First-principles data

1. isolated Ru adatom on monolayer WSe2 under 1.5% biaxial tensile strain: r²SCAN+rVV10 d_min(adatom–Se) at the saddle point of the lowest-energy hopping path 2.43 Å, height above the topmost atom of the clean surface at the saddle point of the lowest-barrier hop 1.80 Å, Bader charge at the transition state of the lowest-barrier hop 0.21 e, Hirshfeld spin moment (absolute value) of the diffusing adatom at the top of the lowest hopping barrier 1.80 μ_B